shorted capacitor of polar (Pca21) Hf0.5Zr0.5O2 (001) on Ti-ended TiN(111) and under Pd(111), 8 cation planes thick, ordered alloy, rock-salt TiN and fcc Pd strained to fit the film, abrupt single-domain model, polarization counted from cubic fluorite, polarized toward the top interface, at the interface that the polarization points toward by r2SCAN+rVV10 (remark: not checked against measurements; the top electrode is strained by up to 5.4%; the film reconstructed here) => areal density of contacts between hafnium in the film and palladium in the electrode 15.1 per nm², shortest Hf(film)–Pd(electrode) distance 2.77 Å, ⟨d⟩ of Hf(film)–Pd(electrode) contacts 3.05 Å
a shorted capacitor of polar (Pca21) Hf0.5Zr0.5O2 (001) between Pd(110) electrodes, 8 cation planes thick, ordered alloy, fcc Pd strained to fit the film, abrupt single-domain model, polarization counted from cubic fluorite, at the interface that the polarization points away from by r2SCAN+rVV10 (remark: not checked against measurements; an electrode reconstructed) => areal density of contacts between hafnium in the film and palladium in the electrode 10.1 per nm², shortest Hf(film)–Pd(electrode) distance 3.43 Å, ⟨d⟩ of Hf(film)–Pd(electrode) contacts 3.59 Å